{"formula": "K2SeBr6", "sg": "#128", "case": "(101)-oriented surface, outermost layer Br, subsurface KBr, from the bulk band edges", "xc": "r2SCAN+rVV10", "EA [eV]": 4.51}
{"formula": "K3(CO3)F", "sg": "#167", "case": "O monovacancy", "xc": "r2SCAN with HSE06 band edges", "remark": "further charges may be stable", "E_ZPL (electron capture, initial charge +1) [eV]": 3.50, "relaxation energy for electron capture in charge state +1 [eV]": 1.67, "average vibrational quantum for electron capture by a centre of charge +1 [meV]": 95, "lower bound on the Huang–Rhys factor S for electron capture in charge state +1": 17.5, "classical CC-diagram barrier to nonradiative electron trapping by a defect of charge +1 [eV]": 0.50, "photoluminescence peak energy for radiative recombination of a conduction-band electron with the defect in charge state +1 [eV]": 1.83}